DFT results

Sr₂Ag₂Sn in No. 127
functional: r²SCAN
N(EF) with SOC: 0.41 per eV per atom

AuInSn in No. 131
functional: r²SCAN
second-order elastic constant C11: 89.8 GPa
second-order elastic constant C12: 63.8 GPa
second-order elastic constant C13: 59.9 GPa
second-order elastic constant C33: 96.9 GPa
second-order elastic constant C44: 17.5 GPa
second-order elastic constant C66: 19.5 GPa

Cu₃Ir₃S₈ in No. 166
functional: r²SCAN
ε2 at 3 eV excluding the intraband (Drude) term: 9.4
ε2 at 5 eV excluding the intraband (Drude) term: 5.7

MgAgSn2 in P4/mmm
functional: r²SCAN
shear modulus G: 11.0 GPa
E: 31.1 GPa
Poisson's coefficient ν: 0.41
crystallographic density Dx: 6.83 g/cc
bulk modulus −V(∂P/∂V): 59.8 GPa
universal elastic anisotropy index: 1.6

LiAgNpBr₆ in No. 163
functional: r²SCAN+U
Np-projected spin moment magnitude from a calculation with spin-orbit coupling: 2.85 μ_B
total spin magnetic moment with spin-orbit coupling: 2.88 μB per formula unit

Hf6MnSe2 in P-62m
functional: r²SCAN
Mn-projected spin moment magnitude from a calculation with spin-orbit coupling: 2.10 μ_B
total spin magnetic moment with spin-orbit coupling: 2.03 μB per formula unit

BaMgGe2 in Pnma
functional: r²SCAN
theoretical energy gap: 0.00 eV

Sr₄FeIrO₈ in No. 65
functional: r²SCAN
average spin moment per Fe atom including induced moments: 6.96 μ_B

RhIrTaO₆ in No. 102
functional: r²SCAN
⟨V_Bader⟩(Rh): 11.6 Å3
⟨V_Bader⟩(Ir): 12.2 Å3
⟨V_Bader⟩(Ta): 9.1 Å3
⟨V_Bader⟩(O): 11.1 Å3

YMnCoP2 in I-4m2
functional: r²SCAN
magnetic moment per atom: 0.00 μB/atom

NaLiRuF₆ in No. 15
functional: r²SCAN
Js: 0.21 T

Cs₂UNp₂S₆ in No. 12
functional: r²SCAN+rVV10 shifted to the HSE06 gap
n(0): 2.41
ε_inf: 5.78
optical constant n at 589 nm: 2.36
birefringence Δn at long wavelengths: 0.575
Δn at 589 nm: 0.744
direct optical absorption onset E_onset at 1 μm⁻¹: 1.78 eV